First-principles data

LAK with a full core hole on r2SCAN geometries gives an O atom (of a hydroxyl; neighbours Ga at 2.00 Å (which has 4 O), Zn at 2.04 Å (4 O), Zn at 2.10 Å (4 O); H at 0.983 Å; 0.98 Å from the defect) at interstitial H (charge +1; as a hydroxyl; nearest metals Ga at 2.4 Å, Zn at 2.4 Å, Zn at 2.6 Å, Zn at 2.9 Å and Zn at 3.2 Å) in amorphous InGaZnO4 (cooled at 270 K/ps) (remark: such values missed their lab check; a learned potential made the glass) a defect-induced shift of the same atom's O K-edge onset of 2.69 eV and an O K-edge absorption centroid shift relative to the same atom without the defect of 1.12 eV.